mono-Cl-terminated Si(100)-(2×1) (one Cl bonded to each dimer atom), etch step (*Ge)SiCl3 + Cl(g) → *Ge• + SiCl4(g) (Cl• breaking the last Si-Ge back bond, from the Si side; once the site has reacted with 2 Cl2; Ge in place of three of the site's Si neighbours), periodic surface cell, 1.18 nm² in area by r2SCAN+rVV10 (remark: this method missed its lab check on barriers; a lower path may exist; includes the strain of a crowded layer; semilocal DFT tends to lower or remove radicals' barriers) -> intrinsic barrier from the adsorbed state 0.46 eV